Calculated properties

[DFT-r2SCAN] a-InGaZnO₄ obtained at a quenching rate of 270 K ps⁻¹, O atom (bonded to 1 In, 1 Ga and 1 Zn at 1.85 to 2.03 Å), melt-quench model no. 1, without defects (remark: such values missed their lab check; a learned potential made the glass): quadrupole coupling C_Q of ¹⁷O = 4.25 MHz, field-gradient asymmetry η = 0.37